r2SCAN meta-GGA gives Si_Ir in CoSb2-type IrN2 (1 in every 12 substituted) a ΔE_sub of -1.20 eV.
DFT (PBEsol) gives Ca_Na in Na1 O7 P2 Y1 (P21) (1 in every 4 substituted) a ΔE_sub of 0.80 eV.
r2SCAN+SOC gives Al_Ga in Ga1 Pd2 Rh1 Sc4 (R-3m) (1 in every 4 substituted) a ΔE_sub of 0.44 eV.
MS0 predicts that Sn_Al in Al1 C1 Ce3 (Pm-3m) (1 in every 8 substituted) (remark: doubtful: it includes the strain energy of another functional's geometry) has a ΔE_sub of -1.47 eV.
DFT (PBEsol) predicts that Sn_Sb in B1 O3 Sb1 Sr3 (P63/mmc) (1 in every 6 substituted) has a ΔE_sub of 2.00 eV.
DFT (PBEsol) gives Sb substituting for Si in Cd4SiSe6 (Cc) (1 in 4) a ΔE_sub of 1.89 eV.
DFT (PBEsol) predicts that a vanadium substitutional on Sr in Cu1 O3 Sr2 (Immm) (1 in every 10 substituted) (remark: doubtful: the cells may be in different spin or electronic states, so their differences needn't come from the stated change) has a ΔE_sub of 1.17 eV.
HSE06 hybrid DFT predicts that Cd substituting for In in YSc2InN4 (Cmmm) (1 in 6) has a ΔE_sub of 2.28 eV.
r2SCAN+SOC predicts that Mg_Ag (site 1 of 2) in 4H hexagonal Ag (1 in every 48 substituted) (remark: doubtful: it includes the strain energy of another functional's geometry) has a ΔE_sub of -0.42 eV.
PET-OMAD-S (machine-learned potential) gives Hf substituting for Zr (site 1 of 3) in Zr5NbC5 (C2/m) (1 in 15) a ΔE_sub of -0.05 eV.
MACE-MPA-0 (machine-learned potential) gives P substituting for S in CaAg2GaS4 (I-42m) (1 in 16) a ΔE_sub of 1.60 eV.
r2SCAN meta-GGA gives In_Pb in pyrite-type PbO2 (1 in every 8 substituted) a ΔE_sub of -0.32 eV.